compound  system  theory  remark  binding energy E_b of the germanium 3d5/2 level with respect to the vacuum level of the surface without adsorbates (calibrated to one measured line) [eV]  E_B(Ge 3d5/2) − E_B(substrate Ge 3d5/2) [eV]  Ge 3d5/2 BE shift from the substrate line (initial-state part only) [eV]  ΔBE_final(Ge 3d5/2) vs. substrate peak [eV]
adsorbate-free Ge(100) with buckled Ge-Ge dimers in a p(2×2) arrangement  surface Ge atom (bonded to 3 Ge, and to N of the adsorbate; 0.6 Å below the adsorbate-free surface's top heavy atom) beside intact adsorbed HNMe2, θ = 0.78 nm⁻²  r²SCAN ΔSCF on r²SCAN+rVV10 geometries  a 3p hole stands in for the 3d one  34.16  0.36  0.21  0.15